- HfNiGa (space group P-62m), (0001) biaxial strain, ε = -3%: MVS density of states within about 0.2 eV of the Fermi energy 0.413 states/eV per atom